DFT results

With HISS+SOC, we obtain for Ta2GaB (P63/mmc) a volume per atom of 14.7 Å³ per atom.

With r2SCAN+D3(BJ), we obtain for Mg2TeS (Cm) a volume per atom of 27.1 Å³ per atom.

With PBEsol, we obtain for La2NBi (P4/nmm) a computed E_g of 0.00 eV.

Calculations on SnV2 (I4/mmm) (pressurized to 9 GPa) with r2SCAN+SOC yield a volume per atom of 14.9 Å³ per atom.

Calculations on CdMgCa10 (I4/mmm) with LDA (remark: doubtful: it includes the strain energy of another functional's geometry) yield a formation enthalpy of -0.07 eV/atom.

With PBEsol, we obtain for LaSc2Si6 (P6/mmm) a volume per atom of 18.0 Å³ per atom.

With PET-OMat-S (machine-learned potential), we obtain for AlAg7 (Fm-3m) a formation enthalpy of -0.04 eV/atom.

With r2SCAN, we obtain for NbZrBa2O6 (Fm-3m) a Poisson's ratio (Hill) of 0.270, a polycrystalline longitudinal elastic wave velocity v_l of 6.829 km s⁻¹, a shear sound speed (polycrystalline) of 3.832 km s⁻¹ and a Debye temperature from elastic wave velocities of 523.0 K.